DFT results

tetragonal Ir2La3B2N3 (I4/mmm, #139) by DFT-r2SCAN -> average interband dielectric loss factor ε″ over the 800–2500 nm band 6.0
monoclinic Cu4Pd2La3 (C2/m, #12) by DFT-r2SCAN -> volume-specific absorption cross-section σ_abs/V of a small sphere in H₂O (400–700 nm) 20 μm²/μm³, volume-specific absorption cross-section σ_abs/V of a small sphere in H₂O (700–1350 nm) 5.9 μm²/μm³
orthoferrite TbFeO3 by r²SCAN+U -> CBM effective mass 3.70 m₀
Na2CuP4O12 (C2/c) by r²SCAN+U -> electric field gradient (EFG) V_zz at sodium nuclei 1.77 ×10²¹ V/m², asymmetry parameter of the electric field gradient at Na 0.39, magnitude of C_Q(Na) 4.45 MHz, Na NQR frequency ν_NQR (highest line) 2.28 MHz, electric field gradient (EFG) V_zz at copper nuclei -19.2 ×10²¹ V/m², asymmetry parameter of the electric field gradient at Cu 0.04
orthorhombic SnAg2SbS4 (Pmn21, #31) by r²SCAN+rVV10 -> minimum Sb–S interatomic distance 2.51 angstrom, minimum Ag–S interatomic distance 2.69 angstrom, minimum Sn–S interatomic distance 2.71 angstrom
triclinic C13H12O2 (P-1, #2) by r²SCAN+rVV10 -> CBM effective mass 2.30 m₀
RbCeHgSe3 (Cmcm) by r²SCAN+rVV10 -> CBM effective mass 0.29 m₀
monoclinic Bi2Cs3 (C2/c, #15) by r²SCAN+rVV10 -> average Bader volume per Cs atom 43.1 Å3, average Bader volume per Bi atom 60.3 Å3